First-principles data

A nearest-neighbor Hf_Al–S_N pair in 2H-AlN (charge +1, spin 1/2, about Cs symmetry, nucleus: Al with 4 N at 1.86 to 1.90 Å, 3.23 Å from the atom with the most spin, mean of 2 alike) was studied in r²SCAN on HSE06 geometries (remark: the isotropic part lacks core polarization), where its a_iso(²⁷Al) equals 4.30 MHz and its ²⁷Al anisotropic hyperfine constant b (A∥ = a + 2b) equals 0.79 MHz.
Within r²SCAN on HSE06 geometries, a nearest-neighbor La_Al–Y_Al pair in alpha-Al2O3 [R-3c, no. 167] (charge -1, spin 1/2, about C1 symmetry, nucleus: Al with 6 O at 1.83 to 2.01 Å, 2.98 Å from the atom with the most spin) (remark: the isotropic part lacks core polarization) is found to have an a_iso(²⁷Al) of 19.3 MHz and a ²⁷Al anisotropic hyperfine constant b (A∥ = a + 2b) of 0.39 MHz.